- InAlAs2 in P1, neutral In vacancy (site 2 of 3), 24-atom cell, from the pure elements: DFT (LDA) (remark: doubtful: it includes the strain energy of another functional's geometry) E_f 3.48 eV
- CsSr2AsCl2 in P-6m2, neutral Sr-on-Cs antisite (Sr_Cs), 24-atom simulation cell, with respect to the elemental phases: DFT-PBEsol E_f 1.20 eV
- Mg2SnSiN4 in I-4, neutral Mg monovacancy (V_Mg) (site 2 of 2), 32-atom simulation cell, with respect to the elemental phases: DFT-PBEsol E_f 5.71 eV
- HfTa2Ge6 in C222, neutral Ge vacancy (next to 5 Ge, 3 Hf and 2 Ta), 36-atom cell, from the pure elements: LAK (remark: doubtful: it includes the strain energy of another functional's geometry) E_f 1.26 eV
- SiGe in Cmc21, neutral Si vacancy, under +2.4% of biaxial strain in the (10-10) plane, 32-atom cell, Ge-rich: DFT-PBE (remark: doubtful: it includes the strain energy of another functional's geometry) E_f 2.52 eV
- MoWS4 in P-6m2, neutral Mo-on-S antisite (Mo_S) (next to 3 Mo), in-plane strain: -1% biaxial, plane: (0001), cell size: 24 atoms, μi = μi(pure element): rev-vdW-DF2 E_f 5.17 eV
- In3PAs2 in Imm2, neutral In vacancy (next to 3 As and 1 P), 30-atom cell, from the pure elements: AM05 (remark: doubtful: it includes the strain energy of another functional's geometry) E_f 3.56 eV
- Co4NiSi10 in P-1, neutral Ni-on-Co antisite (site 2 of 2), 30-atom cell, from the pure elements: PET-OMat-S (machine-learned potential) E_f 0.09 eV
- Cd2AsBr in P3m1, neutral As-on-Cd antisite (4-fold site), 36-atom cell, from the pure elements: SevenNet-l3i5 (machine-learned potential) E_f 0.37 eV
- SiSn in Imm2, neutral Si-on-Sn antisite (site 3 of 3), 30-atom cell, Sn-rich: PBE+D3(BJ) (remark: doubtful: it includes the strain energy of another functional's geometry) E_f -0.69 eV
- CsRbGa2S4 in C2, neutral Rb-on-Cs antisite (Rb_Cs), 32-atom simulation cell, with respect to the elemental phases: PBE+D3(BJ) (remark: doubtful: it includes the strain energy of another functional's geometry) E_f 0.19 eV
- NaAlI4 in Pnma, neutral Na vacancy, 24-atom cell, from the pure elements: DFT (r2SCAN) E_f 3.84 eV
- Hf2Ge in I4/mcm, neutral Ge interstitial, 24-atom cell, Hf-rich: MACE-MPA-0 (machine-learned potential) E_f 5.47 eV
- Mo3C2P in R32, neutral C monovacancy (V_C), 24-atom simulation cell, with respect to the elemental phases: DFT-PBEsol (remark: doubtful: it includes the strain energy of another functional's geometry) E_f 1.85 eV
- HgP4 in P2_1/c, neutral Hg monovacancy (V_Hg), 40-site supercell, μ_P at the P-rich limit: DFT-PBEsol E_f 1.35 eV
- RuNi2Si6 in Immm, neutral Si-on-Ni antisite (Si_Ni), 36-atom simulation cell, with respect to the elemental phases: PET-OMat-S (machine-learned potential) E_f 2.46 eV
- TaNbCN in Pmm2, neutral C monovacancy (V_C), 32-atom simulation cell, with respect to the elemental phases: DFT (r2SCAN) E_f 1.71 eV
- beta-AlF3, neutral F monovacancy (V_F) (site 4 of 4), 24-site supercell, μ_F at the F-rich limit: PBE+D3(BJ) (remark: doubtful: it includes the strain energy of another functional's geometry) E_f 6.83 eV
- Li2Mg3As2Se in P4/mmm, neutral As monovacancy (V_As), 32-atom simulation cell, with respect to the elemental phases: PET-MAD-S 1.6 (machine-learned potential) E_f 1.83 eV
- SnSi4C5 in P3m1, neutral Si vacancy (site 1 of 4), 30-atom cell, from the pure elements: DFT-PBE E_f 6.82 eV
- Hf3S4Se2, neutral Se-on-S antisite (Se_S) (site 2 of 4) in a sheet, 27-atom simulation cell, with respect to the elemental phases: DFT-PBE E_f 0.37 eV
- Na6SbBi in P-6m2, neutral Na self-interstitial (Na_i), 24-atom simulation cell, with respect to the elemental phases: rVV10 (remark: doubtful: it includes the strain energy of another functional's geometry) E_f 0.60 eV
- BeHgZn2Te4 in Pm, neutral Te self-interstitial (Te_i), 32-atom simulation cell, with respect to the elemental phases: PBE+D3(BJ) (remark: doubtful: it includes the strain energy of another functional's geometry) E_f 1.37 eV
- B2 RuAl in Pm-3m, neutral Al monovacancy (V_Al), 32-site supercell, μ_Ru at the Ru-rich limit: PET-MAD-S 1.6 (machine-learned potential) E_f 3.28 eV
- WTe2 in Pmn2_1, neutral Te monovacancy (V_Te) (site 3 of 4), 24-site supercell, μ_Te at the Te-rich limit: PBE+D3(BJ) E_f 3.09 eV
- Si4Ge3C in P-42m, neutral Ge monovacancy (V_Ge) (site 2 of 2), in-plane strain: -3% biaxial, plane: (001), cell size: 32 atoms, μi = μi(pure element): DFT (r2SCAN) E_f 1.63 eV
- InGaPAs in R3m, neutral Ga monovacancy (V_Ga), 28-atom simulation cell, with respect to the elemental phases: PBE+D3(BJ) E_f 2.33 eV
- CuAu-ordered Ga2PAs, neutral As-on-P antisite (As_P), 32-atom simulation cell, with respect to the elemental phases: DFT-PBE E_f 0.13 eV
- Pt3PdSi2 in C222, neutral Pt monovacancy (V_Pt) (site 2 of 3), 24-atom simulation cell, with respect to the elemental phases: TPSS (remark: doubtful: it includes the strain energy of another functional's geometry) E_f 1.97 eV
- ε-Ti2N in P42/mnm, neutral Ti vacancy, 24-atom cell, N-rich: SevenNet-l3i5 (machine-learned potential) E_f 0.83 eV
- ZrSiTe in P4/nmm, neutral Zr monovacancy (V_Zr), 24-atom simulation cell, with respect to the elemental phases: DFT (r2SCAN) (remark: doubtful: it includes the strain energy of another functional's geometry) E_f 4.42 eV
- TiS3, neutral S monovacancy (V_S) (3-fold site) in a sheet, 32-site supercell, μ_S at the S-rich limit: DFT-PBEsol E_f 0.48 eV